* freestanding ZrO₂ membrane with (001) faces and 6 cation layers, derived from the polar oIII polymorph (Pca2_1), polar along c, 1 O removed from each face per 27 Å² cell and 2 F added per O removed, polarity labels refer to the as-cut slab: HSE06 on r2SCAN+rVV10 geometries (remark: not checked against measurements) energy of the parent bulk crystal relative to the bulk monoclinic (P21/c) phase 62.7 meV per cation
* freestanding HfO₂ membrane with (101) faces and 8 cation layers, derived from the polar oIII polymorph (Pca2_1), polar direction [001], 1×2 periodicity, adsorbed F⁻ (positive face) and F substituting for lattice O (negative face), each at 1 per 73 Å² cell: PBEsol on r2SCAN+rVV10 geometries (remark: not checked against measurements) energy of the parent bulk crystal relative to the bulk monoclinic (P21/c) phase 60.0 meV per cation, vacuum-level shift on going from the negatively to the positively polarised face -1.38 eV